DFT results

formula	system	theory	remark	initial-state ΔBE(O 1s) vs. the O mean in the defect-free film [eV]	initial-state ΔBE(O 1s) vs. the same atom without the defect [eV]
amorphous ternary oxide containing gallium and zinc in a mole ratio of 1 to 2	O atom (bonded to 1 Ga and 2 Zn; 3.27 Å from the defect) at an O vacancy holding one H (charge -1; as H on metal; the missing O was bonded to 1 Ga and 2 Zn; nearest metals Zn at 1.4 Å, Ga at 1.6 Å, Zn at 2.3 Å, Zn at 3.2 Å and Zn at 3.3 Å)	r2SCAN	not checked against measurements; a learned potential made the glass; metals trap two of the electrons, and in HSE06 such forms are almost never as stable as charge +1; without the cell's charged background, about 0.2 eV higher per unit of positive charge; with the core hole its sign may differ	-0.87	-0.27
amorphous ternary oxide containing indium and zinc in a mole ratio of 5 to 1	O atom (bonded to 3 In and 1 Zn; 3.09 Å from the defect) at an O vacancy (charge +2; the missing O was bonded to 3 In; nearest metals In at 1.9 Å, In at 2.0 Å, In at 2.2 Å, In at 3.7 Å and In at 3.9 Å)	r2SCAN	not checked against measurements; a learned potential made the glass; without the cell's charged background, about 0.2 eV higher per unit of positive charge; with the core hole its sign may differ	-0.03	-0.19
amorphous In-Ga-Zn oxide (In:Ga:Zn = 1:3:6)	O atom (bonded to 4 Zn; to 5 Zn without the defect; 2.79 Å from the defect) at an O vacancy (charge +2; the missing O was bonded to 1 Ga and 3 Zn; nearest metals Zn at 2.0 Å, Zn at 2.1 Å, Zn at 2.1 Å, Ga at 2.5 Å and Zn at 3.2 Å)	r2SCAN	not checked against measurements; a learned potential made the glass; without the cell's charged background, about 0.2 eV higher per unit of positive charge; with the core hole its sign may differ	-0.26	-0.09
amorphous Ga2O3 (a-Ga2O3)	O atom (bonded to 3 Ga; 3.16 Å from the defect) at an O vacancy holding two H (charge 0; as two H on metals; the missing O was bonded to 3 Ga; nearest metals Ga at 1.6 Å, Ga at 2.0 Å, Ga at 2.1 Å, Ga at 3.0 Å and Ga at 3.6 Å)	r2SCAN	not checked against measurements; a learned potential made the glass; with the core hole its sign may differ	0.42	0.04
non-crystalline In–Ga–Zn oxide with [In]:[Ga]:[Zn] = 2:3:1	O atom (bonded to 3 Ga; 2.36 Å from the defect) at an O vacancy holding one H (charge -1; as H on metal; the missing O was bonded to 1 In, 2 Ga and 1 Zn; nearest metals Zn at 1.6 Å, Ga at 2.0 Å, Ga at 2.1 Å, In at 2.5 Å and Ga at 2.9 Å)	r2SCAN	not checked against measurements; a learned potential made the glass; it may ionize in a larger cell; metals trap two of the electrons, and in HSE06 such forms are almost never as stable as charge +1; without the cell's charged background, about 0.2 eV higher per unit of positive charge; with the core hole its sign may differ	0.16	-0.33
amorphous In-Ga oxide (In:Ga = 1:1)	O atom (bonded to 3 In; 2.95 Å from the defect) at an O vacancy holding two H (charge +2; as one H on metal and a hydroxyl; the missing O was bonded to 2 In and 2 Ga; nearest metals Ga at 2.0 Å, In at 2.3 Å, Ga at 2.3 Å, In at 3.0 Å and In at 3.3 Å)	r2SCAN	not checked against measurements; a learned potential made the glass; without the cell's charged background, about 0.2 eV higher per unit of positive charge; with the core hole its sign may differ	-0.36	-0.01
amorphous ternary oxide containing indium and gallium in a mole ratio of 2 to 1	O atom (bonded to 4 In; to 4 In and 1 Ga without the defect; 2.57 Å from the defect) at an O vacancy holding two H (charge 0; as two H on metals; the missing O was bonded to 1 In and 2 Ga; nearest metals Ga at 2.0 Å, Ga at 2.1 Å, In at 2.4 Å, In at 2.9 Å and Ga at 3.6 Å)	r2SCAN	not checked against measurements; a learned potential made the glass; with the core hole its sign may differ	-0.55	-0.12
amorphous ternary oxide containing indium and zinc in a mole ratio of 1 to 3	O atom (bonded to 1 In and 3 Zn; to 1 In and 2 Zn without the defect; 3.43 Å from the defect) at an O vacancy holding one H (charge -1; as H on metal; the missing O was bonded to 1 In and 3 Zn; nearest metals Zn at 1.9 Å, Zn at 2.0 Å, Zn at 2.1 Å, In at 2.2 Å and Zn at 3.1 Å)	r2SCAN	not checked against measurements; a learned potential made the glass; it may ionize in a larger cell; metals trap two of the electrons, and in HSE06 such forms are almost never as stable as charge +1; without the cell's charged background, about 0.2 eV higher per unit of positive charge; with the core hole its sign may differ	-0.43	0.10
non-crystalline In–Ga–Zn oxide with [In]:[Ga]:[Zn] = 3:1:1	O atom (bonded to 2 In and 1 Ga; to 3 In and 1 Ga without the defect; 2.47 Å from the defect) at an O vacancy holding two H (charge +2; as one H on metal and a hydroxyl; the missing O was bonded to 4 In; nearest metals In at 2.1 Å, In at 2.5 Å, In at 2.6 Å, In at 3.1 Å and In at 3.7 Å)	r2SCAN	not checked against measurements; a learned potential made the glass; without the cell's charged background, about 0.2 eV higher per unit of positive charge; with the core hole its sign may differ	-0.34	-0.62
non-crystalline In–Ga–Zn oxide with [In]:[Ga]:[Zn] = 2:1:1	O atom (bonded to 3 In; 3.48 Å from the defect) at an O vacancy holding one H (charge -1; as H on metal; the missing O was bonded to 1 In, 1 Ga and 1 Zn; nearest metals Ga at 1.5 Å, In at 1.9 Å, Zn at 2.4 Å, Ga at 3.4 Å and Ga at 3.6 Å)	r2SCAN	not checked against measurements; a learned potential made the glass; it may ionize in a larger cell; metals trap two of the electrons, and in HSE06 such forms are almost never as stable as charge +1; without the cell's charged background, about 0.2 eV higher per unit of positive charge; with the core hole its sign may differ	-0.64	-0.12
non-crystalline In–Ga–Zn oxide with [In]:[Ga]:[Zn] = 2:1:3	O atom (bonded to 1 In and 3 Zn; 3.44 Å from the defect) at an O vacancy (charge +2; the missing O was bonded to 2 In and 2 Zn; nearest metals In at 2.4 Å, In at 2.4 Å, Zn at 2.6 Å, Zn at 3.4 Å and Zn at 3.5 Å)	r2SCAN	not checked against measurements; a learned potential made the glass; without the cell's charged background, about 0.2 eV higher per unit of positive charge; with the core hole its sign may differ	-0.26	0.15
amorphous In-Ga-Zn oxide (In:Ga:Zn = 1:3:2)	O atom (bonded to 2 Ga and 1 Zn; 3.08 Å from the defect) at an O vacancy with one H 3.8 Å away (charge -1; as H on metal; the missing O was bonded to 3 Ga; the metals nearest to the vacant site are Ga at 1.4 Å, In at 2.1 Å, Zn at 2.4 Å, Ga at 3.3 Å and Ga at 3.4 Å)	r2SCAN	not checked against measurements; a learned potential made the glass; metals trap two of the electrons, and in HSE06 such forms are almost never as stable as charge +1; without the cell's charged background, about 0.2 eV higher per unit of positive charge; with the core hole its sign may differ	0.03	0.01
amorphous ternary oxide containing indium and gallium in a mole ratio of 1 to 2	O atom (bonded to 1 In and 2 Ga; 3.85 Å from the defect) at an O vacancy (charge +2; the missing O was bonded to 2 In and 1 Ga; nearest metals In at 2.1 Å, Ga at 2.2 Å, In at 2.5 Å, In at 2.9 Å and In at 3.1 Å)	r2SCAN	not checked against measurements; a learned potential made the glass; includes a lasting rearrangement of the glass; without the cell's charged background, about 0.2 eV higher per unit of positive charge; with the core hole its sign may differ	-0.23	-0.18
amorphous ternary oxide containing gallium and zinc in a mole ratio of 1 to 1	O atom (bonded to 1 Ga and 3 Zn; 2.68 Å from the defect) at interstitial H (charge -1; as H on metal; nearest metals Zn at 1.6 Å, Zn at 1.7 Å, Ga at 2.8 Å, Ga at 3.3 Å and Zn at 3.4 Å)	r2SCAN	not checked against measurements; a learned potential made the glass; usually not the lowest form at this charge; includes a lasting rearrangement of the glass; without the cell's charged background, about 0.2 eV higher per unit of positive charge; with the core hole its sign may differ	0.21	-0.23
amorphous ternary oxide containing indium and gallium in a mole ratio of 1 to 5	O atom (bonded to 2 In and 2 Ga; 2.66 Å from the defect) at an O vacancy holding one H (charge +1; as H on metal; the missing O was bonded to 1 In and 2 Ga; nearest metals Ga at 2.0 Å, In at 2.1 Å, Ga at 3.0 Å, Ga at 3.1 Å and Ga at 3.6 Å)	r2SCAN	not checked against measurements; a learned potential made the glass; without the cell's charged background, about 0.2 eV higher per unit of positive charge; with the core hole its sign may differ	0.44	-0.05
non-crystalline In–Ga–Zn oxide with [In]:[Ga]:[Zn] = 3:2:1	O atom (bonded to 4 In; 3.33 Å from the defect) at interstitial H (charge +1; as a hydroxyl; nearest metals In at 2.5 Å, In at 2.5 Å, In at 2.6 Å, In at 3.1 Å and Ga at 3.3 Å)	r2SCAN	not checked against measurements; a learned potential made the glass; without the cell's charged background, about 0.2 eV higher per unit of positive charge; with the core hole its sign may differ	0.07	0.15
amorphous In-Ga-Zn oxide (In:Ga:Zn = 2:1:2)	O atom (bonded to 2 Ga and 1 Zn; 2.86 Å from the defect) at an O vacancy with one H 3.2 Å away (charge -1; as H on metal; the missing O was bonded to 1 In, 1 Ga and 2 Zn; the metals nearest to the vacant site are Ga at 1.5 Å, In at 1.9 Å, Zn at 2.2 Å, In at 3.0 Å and In at 3.6 Å)	r2SCAN	not checked against measurements; a learned potential made the glass; metals trap two of the electrons, and in HSE06 such forms are almost never as stable as charge +1; without the cell's charged background, about 0.2 eV higher per unit of positive charge; with the core hole its sign may differ	0.43	0.01
reduced-density amorphous InGaZnO4 (ρ = 5.24 g cm⁻³)	O atom (bonded to 1 In, 1 Ga and 1 Zn; 3.76 Å from the defect) at interstitial H (charge +1; as a hydroxyl; nearest metals Ga at 2.4 Å, Ga at 2.6 Å, In at 2.8 Å, In at 3.1 Å and Zn at 3.3 Å)	r2SCAN	not checked against measurements; a learned potential made the glass; includes a lasting rearrangement of the glass; without the cell's charged background, about 0.2 eV higher per unit of positive charge; with the core hole its sign may differ	0.07	0.24
non-crystalline In–Ga–Zn oxide with [In]:[Ga]:[Zn] = 1:1:2	O atom (bonded to 2 In and 2 Zn; 3.63 Å from the defect) at an O vacancy holding one H (charge +1; as H on metal; the missing O was bonded to 1 Ga and 2 Zn; nearest metals Ga at 1.9 Å, Zn at 1.9 Å, Zn at 2.5 Å, Ga at 3.3 Å and Zn at 3.4 Å)	r2SCAN	not checked against measurements; a learned potential made the glass; without the cell's charged background, about 0.2 eV higher per unit of positive charge; with the core hole its sign may differ	0.13	0.28
amorphous ternary oxide containing gallium and zinc in a mole ratio of 5 to 1	O atom (bonded to 3 Ga; 3.21 Å from the defect) at interstitial H (charge +1; as a hydroxyl; nearest metals Ga at 2.3 Å, Zn at 2.3 Å, Ga at 2.7 Å, Ga at 3.0 Å and Ga at 3.6 Å)	r2SCAN	not checked against measurements; a learned potential made the glass; without the cell's charged background, about 0.2 eV higher per unit of positive charge; with the core hole its sign may differ	0.86	0.20
non-crystalline In–Ga–Zn oxide with [In]:[Ga]:[Zn] = 1:4:1	O atom (bonded to 1 In and 2 Ga; 3.49 Å from the defect) at an O vacancy (charge 0; the missing O was bonded to 3 Ga; nearest metals Ga at 1.4 Å, Ga at 1.7 Å, Ga at 2.4 Å, Ga at 3.5 Å and In at 3.6 Å)	r2SCAN	not checked against measurements; a learned potential made the glass; with the core hole its sign may differ	0.07	0.01
non-crystalline In–Ga–Zn oxide with [In]:[Ga]:[Zn] = 10:1:1	O atom (bonded to 3 In and 1 Zn; 2.83 Å from the defect) at an O vacancy holding one H (charge +1; as H on metal; the missing O was bonded to 3 In and 1 Ga; nearest metals Ga at 1.8 Å, In at 2.2 Å, In at 2.5 Å, In at 2.8 Å and In at 3.6 Å)	r2SCAN	not checked against measurements; a learned potential made the glass; the structure isn't a minimum in HSE06; without the cell's charged background, about 0.2 eV higher per unit of positive charge; with the core hole its sign may differ	0.70	0.23
amorphous ternary oxide containing indium and zinc in a mole ratio of 1 to 5	O atom (bonded to 4 Zn; to 3 Zn without the defect; 3.35 Å from the defect) at an O vacancy holding one H (charge -1; as H on metal; the missing O was bonded to 1 In and 3 Zn; nearest metals Zn at 1.7 Å, Zn at 1.9 Å, In at 2.1 Å, Zn at 2.6 Å and Zn at 2.9 Å)	r2SCAN	not checked against measurements; a learned potential made the glass; it may ionize in a larger cell; metals trap two of the electrons, and in HSE06 such forms are almost never as stable as charge +1; without the cell's charged background, about 0.2 eV higher per unit of positive charge; with the core hole its sign may differ	-0.18	0.50
amorphous ternary oxide containing indium and zinc in a mole ratio of 1 to 2	O atom (bonded to 4 In; 3.83 Å from the defect) at an O vacancy with one H 2.9 Å away (charge -1; as H on metal; the missing O was bonded to 1 In and 3 Zn; the metals nearest to the vacant site are Zn at 1.5 Å, Zn at 1.6 Å, Zn at 1.9 Å, In at 2.7 Å and In at 2.9 Å)	r2SCAN	not checked against measurements; a learned potential made the glass; metals trap two of the electrons, and in HSE06 such forms are almost never as stable as charge +1; without the cell's charged background, about 0.2 eV higher per unit of positive charge; with the core hole its sign may differ	0.04	-0.06